Calculated properties

## orthorhombic Mo₂C, dilute Ta-on-Mo substitution (Ta_Mo)
r2SCAN results
remark: with a chemical potential of -0.08 eV for the replaced atom
enthalpy of dissolution of the solute from its elemental form: -0.97 eV

## TlCrTe₂ in P3̄m1, (101̄0) face, Te termination above TlCr
r2SCAN+rVV10 results
surface energy per unit area: 0.53 J m⁻²

## monoclinic HfO2 in P21/c, S on O's site next to Si on Hf's site
r2SCAN results
remark: S_O–Si_Hf(+4) has rearranged away from the named sites; a level of S_O–Si_Hf may be missing
(0/4+) transition level above the valence band: 1.33 eV

## Cu₂CdSnSe₂S₂ in C2, N-on-S substitution (N_S), growth conditions most conducive to defect formation
r2SCAN with HSE06 band edges results
defect formation enthalpy with the Fermi energy at midgap: 2.94 eV